C26H22O10 (P-1, triclinic)
functional: r2SCAN+rVV10
number of 2p electrons per carbon atom in filled states: 2.6
occupied C 2p band centre relative to the VBM: -4.65 eV
number of 1s electrons per hydrogen atom in filled states: 0.6
occupied H 1s band centre relative to the VBM: -5.56 eV
number of 2p electrons per oxygen atom in filled states: 4.6
occupied O 2p band centre relative to the VBM: -4.02 eV

K2ZnCl2F2 (I4/mmm, tetragonal)
functional: r2SCAN meta-GGA
number of 3p electrons per potassium atom in filled states: 6.0
occupied K 3p band centre relative to the VBM: -10.63 eV
number of 3d electrons per zinc atom in filled states: 10
occupied Zn 3d band centre relative to the VBM: -4.01 eV
number of 3p electrons per chlorine atom in filled states: 5.7
occupied Cl 3p band centre relative to the VBM: -0.81 eV

Y2Pd8As (P4/mmm, tetragonal)
functional: r2SCAN meta-GGA
number of 4d electrons per yttrium atom in filled states: 2.0
centre of gravity of the occupied Y 4d states with respect to the Fermi energy: -2.97 eV
number of 4d electrons per palladium atom in filled states: 9.3
centre of gravity of the occupied Pd 4d states with respect to the Fermi energy: -3.03 eV
number of 4s electrons per arsenic atom in filled states: 1.6
centre of gravity of the occupied As 4s states with respect to the Fermi energy: -12.35 eV

Rb2ThMo3O12 (C2/c, monoclinic)
functional: r2SCAN meta-GGA
number of 4d electrons per molybdenum atom in filled states: 3.4
occupied Mo 4d band centre relative to the VBM: -3.47 eV
number of 2p electrons per oxygen atom in filled states: 4.7
occupied O 2p band centre relative to the VBM: -1.81 eV

Y3ZrO (Pm-3m)
functional: r2SCAN meta-GGA
number of 4d electrons per yttrium atom in filled states: 2.0
centre of gravity of the occupied Y 4d states with respect to the Fermi energy: -1.56 eV
number of 4d electrons per zirconium atom in filled states: 2.9
centre of gravity of the occupied Zr 4d states with respect to the Fermi energy: -1.11 eV
number of 2p electrons per oxygen atom in filled states: 4.9
centre of gravity of the occupied O 2p states with respect to the Fermi energy: -5.74 eV

NbCo4In (F-43m, cubic)
functional: r2SCAN meta-GGA
number of 5p electrons per indium atom in filled states: 2.7
centre of gravity of the occupied In 5p states with respect to the Fermi energy: -3.85 eV

CuNiInF6 (P-31c, trigonal)
functional: r2SCAN+U
number of 5p electrons per indium atom in filled states: 0.5
centre of gravity of the occupied In 5p states with respect to the Fermi energy: -7.74 eV
number of 2p electrons per fluorine atom in filled states: 5.6
centre of gravity of the occupied F 2p states with respect to the Fermi energy: -6.78 eV

forsterite (Mg2SiO4) (Pnma)
functional: r2SCAN meta-GGA
number of 3p electrons per silicon atom in filled states: 0.9
occupied Si 3p band centre relative to the VBM: -3.88 eV
number of 2p electrons per oxygen atom in filled states: 5.3
occupied O 2p band centre relative to the VBM: -2.26 eV